Simulation summary

| Crystal | Symmetry | Method | Remark | Heat of formation [eV/atom] |
|---|---|---|---|---|
| TaZr2TiN2 | Amm2 | DFT-HSE06 | doubtful: it includes the strain energy of another functional's geometry | -1.25 |